First-principles data

Calculations on an In2Se3-oct/GeSe van der Waals heterostructure with r2SCAN+rVV10 with HSE06 band edges (remark: unreliable, as it has next to no gap) yield a barrier height for electrons going from GeSe to In2Se3-oct of -1.56 eV. With r2SCAN+rVV10 with HSE06 band edges, we obtain for a MoSeTe/InSe van der Waals heterostructure a barrier height for electrons going from InSe to MoSeTe of 0.619 eV.